DFT results

ScAlSb2 (space group R3m), (11-20) surface, 8.9 Å film | DFT (LDA) (remark: doubtful: it includes the strain energy of another functional's geometry) | surface energy 0.5 J/m²
rock-salt HfN (space group Fm-3m), (110) surface, 8.0 Å film | PET-MAD-S 1.6 (machine-learned potential) | surface energy 2.8 J/m²
Al$_3$Lu (space group P6$_3$/mmc), (0001) surface plane, thickness t = 6.9 Å | BLYP (remark: doubtful: it includes the strain energy of another functional's geometry) | surface energy 0.8 J/m²
Pb$_3$SSe$_2$ (space group Immm), (001) surface plane, thickness t = 12.8 Å | DFT (LDA) (remark: doubtful: it includes the strain energy of another functional's geometry) | surface energy 0.5 J/m²
D022 Al$_3$Ta, (100) surface plane, thickness t = 15.3 Å | DFT (LDA) (remark: doubtful: it includes the strain energy of another functional's geometry) | surface energy 2.2 J/m²
CaF2-type NiSi$_2$, (111) surface plane, thickness t = 6.2 Å | DFT (PBE) (remark: doubtful: it includes the strain energy of another functional's geometry) | surface energy 1.2 J/m²
ordered PdTe$_{0.5}$Se$_{1.5}$ (space group P2$_1$), (100) surface plane, thickness t = 12.1 Å | SevenNet-l3i5 (machine-learned potential) | surface energy 0.2 J/m²
Al$_2$AsBi (space group R3m), (11$\bar{2}$0) surface plane, thickness t = 6.4 Å | DFT (PBEsol) | surface energy 0.6 J/m²
C49 Si$_2$Ti (space group Cmcm), (001) surface plane, thickness t = 8.9 Å | DFT (PBE) | surface energy 1.6 J/m²
TaMoN2 (space group P3m1), (11-20) surface, 9.2 Å film | DFT (PBEsol) | surface energy 1.3 J/m²
Ge$_2$Si$_4$W$_3$ (space group C2/m), (110) surface plane, thickness t = 7.6 Å | DFT (r2SCAN) (remark: doubtful: it includes the strain energy of another functional's geometry) | surface energy 2.3 J/m²
NiSi$_3$TiZr (space group Amm2), (010) surface plane, thickness t = 7.4 Å | PET-OMat-S (machine-learned potential) | surface energy 1.5 J/m²
Mn3Ga (space group P63/mmc), (0001) surface, 4.0 Å film | DFT (LDA) | surface energy 2.1 J/m²
NiAs-type CrSb (space group P6$_3$/mmc), (11$\bar{2}$0) surface plane, thickness t = 8.0 Å | DFT (PBEsol) (remark: doubtful: it includes the strain energy of another functional's geometry) | surface energy 1.2 J/m²
BaMn$_2$Sb$_2$ (space group I4/mmm), (101) surface plane, thickness t = 8.4 Å | DFT (r2SCAN) (remark: not the ground state; doubtful: it includes the strain energy of another functional's geometry) | surface energy 1.0 J/m²
H$_4$LaSc (space group R$\bar{3}$m), (11$\bar{2}$0) surface plane, thickness t = 7.3 Å | PET-OMat-S (machine-learned potential) | surface energy 0.7 J/m²
Ge$_5$Pb (space group C2/m), (110) surface plane, thickness t = 8.0 Å | DFT (PBE) | surface energy 0.6 J/m²
CaSn (space group Cmcm), (010) surface, 5.7 Å film | DFT (LDA) (remark: doubtful: it includes the strain energy of another functional's geometry) | surface energy 0.5 J/m²
Rb2SbCl6 (space group Fm-3m), (111) surface, 5.8 Å film | r2SCAN+rVV10 | surface energy 0.2 J/m²
C$_3$HfTa$_2$ (space group I4/mmm), (110) surface plane, thickness t = 6.7 Å | DFT (PBE) (remark: doubtful: it includes the strain energy of another functional's geometry) | surface energy 1.5 J/m²
HfTiSi2 (space group P21/m), (010) surface, 7.4 Å film | DFT (PBE) (remark: doubtful: it includes the strain energy of another functional's geometry) | surface energy 1.9 J/m²
Al$_2$InN$_5$Sc$_2$ (space group C2/m), (110) surface plane, thickness t = 11.7 Å | PET-OMAD-S (machine-learned potential) | surface energy 2.3 J/m²
rock-salt GeTe, (100) surface plane, thickness t = 12.0 Å | PET-MAD-S 1.6 (machine-learned potential) (remark: doubtful: the cell's symmetry or starting geometry may have kept it from a lower structure) | surface energy 0.1 J/m²
IrNa$_4$O$_4$ (space group I4/m), (001) surface plane, thickness t = 7.0 Å | MACE-MPA-0+D3(BJ) (machine-learned potential) | surface energy 0.8 J/m²